First-principles data

* fluorinated α-Al2O3(0001), with 10.2 F per nm², reaction Al* + NH3(g) → Al(NH3)* at a top Al atom (originally bonded to 3 F and 3 O), in a rebuilt form of the surface, 1.37 nm² cell: ωB97M-V//r2SCAN+rVV10 (remark: not checked against measurements; a state may be metastable; the starting site has a lower form; the surface has many rebuilt forms, and lower ones may exist) reaction energy of the ligand's uptake -2.24 eV
* monoclinic (P21/c) ZrO2 with Sc on 6.25% of the cation sites and compensating vacancies on 1.56% of the O sites, clamped to the polar phase's (111) plane at +3% biaxial strain, in its own lowest orientation, one quasi-random Zr30Sc2O63 cell: HSE06 on r2SCAN+rVV10 geometries (remark: not checked against measurements; the polar phase is strongly distorted) energy relative to the polar Pca21 film -40.0 meV per formula unit
* amorphous-phase InGaZnO4, O atom (bonded to 1 In, 2 Ga and 1 Zn; 3.86 Å from the defect) at an O vacancy (charge +2; the missing O was bonded to 1 In, 1 Ga and 1 Zn; nearest metals Ga at 2.1 Å, Zn at 2.1 Å, In at 2.5 Å, Ga at 3.0 Å and Zn at 3.4 Å): LAK on r2SCAN geometries (remark: such values missed their lab check; a learned potential made the glass; the sign means little, as η is near 1) quadrupole coupling C_Q of ¹⁷O -2.43 MHz
* Si(100)-(2×1):Cl with Cl–Si–Si–Cl dimers, C atom (in CH2O2; bonded to H and 2 O, and to Si of the surface) of reacted HCOOH (inserted into a surface Si-Si bond), coverage 0.85 per nm²: r2SCAN+rVV10 (remark: other products may be lower) bond length C-H 1.10 Å, shortest bond length C-O 1.40 Å, longest bond length C-O 1.42 Å, bond length C-Si (to the surface) 1.90 Å, height above the adsorbate-free surface's top heavy atom -0.5 Å
* zero-bias MIM junction of FE HfO2(001) (Pca2_1) with Hf(0001) on both sides, 8 cation planes thick, hcp Hf strained to fit the film, abrupt single-domain model, polarization counted from cubic fluorite: r2SCAN+rVV10 (remark: not checked against measurements; the electrode is strained by up to 5.6%) out-of-plane zero-field polarization of the structure in the film's middle (counted from cubic fluorite) 59.5 μC/cm², electric displacement field in the film's middle 60.6 μC/cm², out-of-plane strain in the film's middle (relative to the bulk at the same in-plane lattice) -0.2 %
* gas-phase dissociative electron attachment e⁻ + AsMe2(SMe) → AsMe(SMe) + CH3⁻: r2SCAN-D4//ωB97X-D3(BJ) (remark: not checked against measurements) thermochemical threshold energy at 0 K 2.44 eV
* the reaction Ni(EtCp)* → Ni* + (EtCp)* on Ni(111): rev-vdW-DF2 (remark: this method puts whole depositions too far uphill) reaction energy (each species adsorbed separately) 0.25 eV
* Si–N scission by H2O (aq, H3PO4-assisted) at corner Si(OH)-NH of cage Si4(NH)6 (Si3N4 cluster model, H at other corners), 3 further explicit waters, etchant at 1 mol/L, a second alternative to the lowest path found, associative path: r2SCAN-D4/SMD//B3LYP-D4 (remark: this method missed its lab check; the vibrations don't confirm a saddle; ωB97M-V's Si-N barriers are far below those from measured etch rates) Gibbs energy barrier at 25 °C (largest rise from the reactants or any minimum reached first) 59.4 kJ/mol
* the reaction Ti(NH2)Cl4* → Ti(NH2)Cl3* + Cl* on TiN(100): non-spin-polarized r2SCAN+rVV10//rev-vdW-DF2 (remark: the same calculation in rev-vdW-DF2 missed its lab check; these minima needn't be the lowest) forward barrier from the local minimum just before the transition state 0.766 eV, reverse barrier from the local minimum just after the transition state 1.294 eV
* gaseous SnMe3(OCH2CF3)⁺, doublet, cation of: trimethyl(2,2,2-trifluoroethoxo)tin: ωB97X-D3(BJ) highest Hirshfeld spin population on one methyl ligand 0.74, Hirshfeld spin population on the 2,2,2-trifluoroethoxo ligand 0.03
* β-Ga2O3 (#12), oxygen-site carbon (C_O), on the O site with 3 Ga neighbours at a mean 1.87 Å, net spin 0 μB at charge 0 and 1 μB at charge -1: r²SCAN (remark: one vibration describes it poorly; from an extrapolated curve; such barriers missed their lab check, and real ones can be far lower) classical capture barrier from the configuration-coordinate curves (electron capture at charge 0) 0.48 eV, Marcus capture barrier (electron capture at charge 0) 0.28 eV
* amorphous indium gallium zinc oxide with an atomic ratio of In:Ga:Zn = 1:1:2, O atom (bonded to 1 In and 3 Zn; 2.58 Å from the defect) at an O vacancy holding two H (charge 0; as two H on metals; the missing O was bonded to 2 In and 2 Zn; nearest metals Zn at 2.1 Å, Zn at 2.2 Å, In at 2.2 Å, In at 2.5 Å and Zn at 3.5 Å): HSE06 on r2SCAN geometries (remark: such values missed their lab check; a learned potential made the glass) quadrupole coupling C_Q of ¹⁷O 0.83 MHz
* wurtzite Al0.75Sc0.25N with substitutional Zn on 18.8% of cations, charge-compensated by N vacancies on 6.25% of the N sublattice, stress-free, one quasi-random Al27Sc12Zn9N45 cell: r2SCAN+rVV10 density 3.673 g/cm³, effective polar phonon frequency (perpendicular to c) 588 cm-1, effective polar phonon frequency (along c) 454 cm-1
* the reaction CH3CH2CH2CH* → CH3CH2CH2C* + H* on Co/Si-terminated CoSi(100): r2SCAN+rVV10//rev-vdW-DF2 (remark: not checked against measurements; the slab's lower magnetic state isn't used) reaction energy (each species adsorbed separately) 0.15 eV
* interstitial N in a stack of amorphous HfO2 between TiN(111) electrodes with 5.2 extra O per nm², 1.6 Å from the electrode's outer plane at interface 1, 8.6×10¹³ per cm²: HSE06 (remark: one site in one model; the defect moves or rebonds away from this site; includes a wider rearrangement of the stack; run without spin; only its sign was checked against measurements) shift of the electron barrier (positive if the effective work function rises) -0.12 eV
* monoclinic ZrO2 (P21/c), Cl on O's site, on the 4e site with 3 Zr + 1 O neighbours at a mean 2.21 Å, with the pure elements as reservoirs: rev-vdW-DF2 with HSE06 band edges (remark: not converged with the cell's size; not checked against measurements) formation energy with Fermi level in mid gap 3.21 eV, most stable charge with Fermi level in mid gap 1 e
* a-InGaZnO (In:Ga:Zn = 1:2:1) with one O atom replaced by N, at an O site originally bonded to Ga at 1.88 Å, Zn at 2.03 Å, Zn at 2.12 Å, In at 2.32 Å: r²SCAN (remark: a learned potential made the glass; not checked against measurements, and a related check on crystals missed; one site in one model) transition level above valence band (+1/-1) 0.35 eV
* AlN(10-10), with one NH2 on each top Al and one H on each top N, surface N atom (bonded to 2 H and Al, and to Al of the adsorbate; donating 2 H bonds to N; level with the adsorbate-free surface's top heavy atom) beside the adsorbed product of the step N-AlMeCl* + NH3 → N-AlCl(NH2)* + CH4 (earlier: AlMe2Cl monomer binds at N-H and loses Me as CH4), coverage 1.08 per nm²: HSE06 ΔSCF on r2SCAN+rVV10 geometries (remark: its lab check passed, but had no case like this; the product may have lower forms) core-level N 1s binding energy (from the vacuum level of the adsorbate-free surface, calibrated to one measured line) 402.88 eV, core-level N 1s binding-energy shift (relative to the substrate's own line) 1.94 eV
* an isolated pair of neutral Na and Ru atoms, lowest electronic state found, relative to the separate atoms: scalar-relativistic ωB97M-V (remark: not checked against measurements) interaction energy (1.8 Å apart) 2.375 eV, interaction energy (2 Å apart) 0.488 eV, interaction energy (2.2 Å apart) -0.485 eV, interaction energy (2.4 Å apart) -0.971 eV
* Pca2₁ HfO2:N (6.25% anion-site substitution, 3.12% of O sites vacant for charge compensation), stress-free, Hf32O58N4 cell, uniform polarization reversal with the polar and spacer layers swapping roles: LDA (remark: the same calculation in r2SCAN+rVV10 missed its lab check; real films switch at far lower fields) intrinsic coercive field from the path's steepest slope (forward) 8.2 MV/cm, intrinsic coercive field from the path's steepest slope (backward) 7.1 MV/cm
* SiBr3CH3 adsorbed on Si-terminated t-WSi2(112): RPBE//rev-vdW-DF2 (remark: the same calculation in rev-vdW-DF2 missed its lab check) adsorption energy (negative if bound) 0.26 eV, formation energy (against CH4(g), SiH4(g), HBr(g) and H2(g)) -1.61 eV
* bare W(110), reaction [C5H14NSi]* + Mo(MeCp)(CO)2(NO) → MeCp* + [C5H14NSi]Mo(CO)2(NO)* (Mo(MeCp)(CO)2(NO) = dicarbonyl(methylcyclopentadienyl)(nitrosyl)molybdenum) at a full inhibitor layer of (dimethylamino)trimethylsilane (bound by SiMe3(NMe2) → SiC5H14N* + ½ H2; 2.0 per nm²), 1.48 nm² cell, gas at 10 Pa: transition-state theory on optB88-vdW//r2SCAN+rVV10 (remark: not checked against measurements; from a constrained structure, not a true saddle; the final products' energy is unknown; with estimated vibrations) log10 of the net rate per site in s⁻¹, ignoring competing reactions (150 °C) -38.3, log10 of the net rate per site in s⁻¹, ignoring competing reactions (250 °C) -31.9, log10 of the net rate per site in s⁻¹, ignoring competing reactions (350 °C) -27.6
* reaction AlCpCl2* → AlCpCl* + Cl* on Al/Co-terminated CoAl(110): RPBE//rev-vdW-DF2 activation barrier from the adsorbed reactant 0.11 eV, energy of the transition state relative to the gas-phase reactant -1.19 eV
* OH-covered Si-terminated NiSi2(111), 1.15 nm² cell: rev-vdW-DF2 (remark: not checked against measurements; the surface itself rearranges) mean formation energy per adsorbate (9.5 per nm², against H2O(g) and H2(g)) -1.03 eV, mean formation energy per adsorbate (11.3 per nm², against H2O(g) and H2(g)) -1.01 eV